Simulation summary

tetragonal RbZn₄P₃ (P4/mmm) was studied in Kwant, on bands from HSE06 with spin-orbit coupling, where its forward-bias peak tunneling current equals -1.7 log₁₀ of A/cm², its area-specific tunnel resistance at V = 0 equals -0.5 log₁₀ of Ω cm² and its tunnel current density J_tun at a reverse voltage of 0.3 V equals 2.27 log₁₀ of A/cm². FeSi-type ruthenium monosilicide (P2₁3) was studied in HSE06 with spin-orbit coupling where it matters, at 300 K, where its electron density-of-states effective mass (HSE06) equals 12.79 m_e.